Calculated properties

At the rev-vdW-DF2 level, Ru(Me-amd) adsorbed on Ru(10-15) (Me-amd: N,N'-dimethylacetamidinate) (remark: this method missed its lab check) shows a formation energy referenced to solid Ru and gas-phase CH₄, NH₃ and H₂ of 2.50 eV.

According to RPBE//rev-vdW-DF2, CH₃N(C)CH₂CH₂N(CH₃)CH₃ on the Al/Ni-terminated (110) surface of NiAl (remark: the same calculation in rev-vdW-DF2 missed its lab check) has a formation energy referenced to gas-phase CH₄, NH₃ and H₂ of 8.57 eV.

At the HISS level, one N atom replacing one O atom in amorphous In-Ga-Zn oxide (In:Ga:Zn atomic ratio 2:1:1) (O site, original bond lengths 1.98 Å (Zn) and 2.07, 2.15, 2.28 Å (In), Fermi energy at the CBM, relative to ½N₂ and ½O₂) (remark: a learned potential made the glass; not checked against measurements, and a related check on crystals missed; a single hole may be bound too weakly; one site in one model) shows an energy of formation for charge state 0 of 5.38 eV.

At the RPBE//rev-vdW-DF2 level, adsorbed SiH₂CH₂CHCH₂ on the Si-terminated (011) facet of IrSi (axes chosen so that b < a < c) (remark: the same calculation in rev-vdW-DF2 missed its lab check) shows a formation energy referenced to gas-phase CH₄, SiH₄ and H₂ of 2.23 eV.

According to HISS, an H2O impurity (one molecule, intact or as two OH) in underdense amorphous InGaZnO₄ (5.24 g/cm³) (at a site beside a void where it rests at charge 0 as two hydroxyls, with O bonded to Ga at 1.89 Å, In at 2.20 Å, and O bonded to Zn at 2.11 Å, Zn at 2.12 Å, In at 2.28 Å, Fermi level at the conduction band minimum, against water vapour) (remark: a learned potential made the glass; not checked against measurements, and a related check on crystals missed; without dispersion; one site in one model; includes a lasting rearrangement of the glass) has an energy of formation for charge state 0 of -1.35 eV.

According to rev-vdW-DF2, SiH₃SiH₂ surface species on a Mo₃Si(110) slab with silicon termination (remark: this method missed its lab check; an adsorbate has partly split) has an E_form using SiH₄ gas and H₂ gas as references of -1.93 eV.

According to optB88-vdW//rev-vdW-DF2, Ir(cod)Cp adsorbed on Ir(111) (cod: 1,5-cyclooctadiene) (remark: the same calculation in rev-vdW-DF2 missed its lab check) has a formation energy (against Ir(cod)Cp(g)) of -1.28 eV and a formation energy (reference species: Ir(s), CH₄(g), H₂(g)) of 13.04 eV.

At the rev-vdW-DF2 level, cyclo[CH(SiH2)CHCHCHCH] adsorbed on Ru/Si-terminated CsCl-type RuSi(110) (remark: this method missed its lab check) shows a formation energy referenced to gas-phase SiH₄, CH₄ and H₂ of 3.70 eV.

At the rev-vdW-DF2 level, MoNI/β-Mo₂N(001) (mixed Mo/N termination) (remark: this method missed its lab check) shows a formation energy referenced to solid Mo and gas-phase HI, NH₃ and H₂ of -1.46 eV.

At the DFT-HSE06 level, one N atom replacing one O atom in amorphous In-Ga-Zn oxide (In:Ga:Zn atomic ratio 1:1:4) (O site, d(O–Zn) = 1.90, 1.91 Å and d(O–In) = 2.07 Å in the pristine structure, E_F = E_CBM, chemical potentials from ½N₂ and ½O₂) (remark: a learned potential made the glass; not checked against measurements, and a related check on crystals missed; one site in one model; may include the glass's own relaxation) shows an energy of formation for charge state -1 of 3.71 eV.

According to HISS, interstitial O in amorphous In-Zn oxide (In:Zn = 5:1) (at a site where it rests at charge 0 as a peroxide ion, with O bonded to In at 2.26 Å, In at 2.33 Å, and O bonded to Zn at 2.06 Å, In at 2.29 Å, In at 2.36 Å, Fermi level at the conduction band minimum, against ½O2) (remark: a learned potential made the glass; not checked against measurements, and a related check on crystals missed; one site in one model) has an energy of formation for charge state 0 of 0.37 eV and an energy of formation for charge state -2 of -1.36 eV.

According to optB88-vdW//rev-vdW-DF2, CH₃CCHCCH₂ on the Ni/Si-terminated (111) surface of NiSi (remark: the same calculation in rev-vdW-DF2 missed its lab check) has an E_form using CH₄ gas and H₂ gas as references of 4.02 eV.

At the optB88-vdW//rev-vdW-DF2 level, CNH adsorbed on Si-terminated hexagonal MoSi2(10-11) (remark: the same calculation in rev-vdW-DF2 missed its lab check) shows a formation energy referenced to gas-phase CH₄, NH₃ and H₂ of 1.47 eV.

At the DFT-r2SCAN level, interstitial O in amorphous In-Ga-Zn oxide (In:Ga:Zn = 1:2:1) (at a site where it rests at charge 0 as a peroxide ion, with O bonded to Ga at 1.97 Å, Zn at 2.06 Å, and O bonded to In at 2.15 Å, In at 2.16 Å, Fermi level at the conduction band minimum, against ½O2) (remark: a learned potential made the glass; not checked against measurements, and a related check on crystals missed; a single hole may be bound too weakly; one site in one model) shows an energy of formation for charge state -1 of 0.42 eV.

According to HISS, missing N atom near the interface of a Si₃N₄ film on Si(001) (3.2 Å deep in amorphous Si₃N₄ measured from interface 1, site bonded to 3 Si atoms, Fermi level at the VBM of Si, N₂ molecules as reservoir) (remark: one site in one model; not checked against measurements) has a formation energy for a defect charge of +1 of 2.57 eV and a formation energy for a defect charge of 0 of 3.40 eV.

At the HISS level, Ga on As's site near the interface of pseudomorphic Al0.25Ga0.75As on GaAs(001) (4.9 Å into the Al0.25Ga0.75As from interface 1, at a site bonded to 1 Al + 3 Ga, Fermi level at the VBM of GaAs, against α-Ga and grey As) (remark: one site in one model; a hybrid's energy for a metal is a doubtful reference; not checked against measurements) shows a formation energy for a defect charge of +1 of 3.07 eV, a formation energy for a defect charge of 0 of 3.11 eV, a formation energy for a defect charge of -1 of 3.66 eV and a formation energy for a defect charge of -2 of 4.57 eV.

According to RPBE//rev-vdW-DF2, SiF₂I adspecies on the Si termination of C54 TiSi₂(111) (remark: the same calculation in rev-vdW-DF2 missed its lab check) has an energy of formation from HF(g), SiH₄(g), HI(g) and H₂(g) of -3.01 eV.

According to optB88-vdW//rev-vdW-DF2, CCHCHCHCC on Mo(321) (remark: the same calculation in rev-vdW-DF2 missed its lab check) has an E_form using CH₄ gas and H₂ gas as references of 4.61 eV.

According to DFT-r2SCAN, one Cl atom replacing one O atom in amorphous In-Zn oxide (In:Zn atomic ratio 2:1) (O site, pre-defect bonds 2.07/2.10 Å to Zn and 2.17/2.32 Å to In, E_F = E_C, vs. ½Cl₂ and ½O₂) (remark: a learned potential made the glass; not checked against measurements; one site in one model) has an energy of formation for charge state +1 of 0.34 eV.

At the DFT-r2SCAN level, interstitial F in amorphous In-Ga-Zn oxide (In:Ga:Zn = 2:3:1) (at a site where it rests at charge -1 as a fluoride ion, with F bonded to Ga at 1.98 Å, In at 2.19 Å, Fermi level at the conduction band minimum, against ½F2) (remark: a learned potential made the glass; not checked against measurements; one site in one model) shows an energy of formation for charge state -1 of -3.41 eV.

At the DFT-HSE06 level, an O vacancy near the interface of monoclinic ZrO2(001) on amorphous SiO2 (4.9 Å into the amorphous SiO2 from interface 1, at a site bonded to 2 Si, Fermi level at the VBM of monoclinic ZrO2, against O2 molecules) (remark: one site in one model; not checked against measurements) shows a formation energy for a defect charge of +2 of 2.40 eV, a formation energy for a defect charge of +1 of 4.40 eV and a formation energy for a defect charge of 0 of 5.65 eV.

At the r2SCAN+rVV10//rev-vdW-DF2 level, Zr(CH2)(CH3) adsorbed on Si-terminated ZrSi2(021) (axes c < a < b) (remark: the same calculation in rev-vdW-DF2 missed its lab check) shows a formation energy (reference species: Zr(s), CH₄(g), H₂(g)) of -0.29 eV.

According to DFT-r2SCAN, interstitial oxygen in amorphous indium gallium zinc oxide (In:Ga:Zn = 3:2:1) (at a site where it rests at charge 0 as a peroxide ion, with O bonded to Ga at 1.93 Å, In at 2.28 Å, and O bonded to In at 2.25 Å, Fermi level at the conduction band minimum, against ½O2) (remark: a learned potential made the glass; not checked against measurements, and a related check on crystals missed; a single hole may be bound too weakly; one site in one model; a lower form of another sort isn't counted) has an energy of formation for charge state -1 of 0.64 eV.

According to RPBE//rev-vdW-DF2, SiBr adsorbed on Si-terminated tetragonal WSi2(112) (remark: the same calculation in rev-vdW-DF2 missed its lab check) has a formation energy referenced to gas-phase SiH₄, HBr and H₂ of -0.70 eV.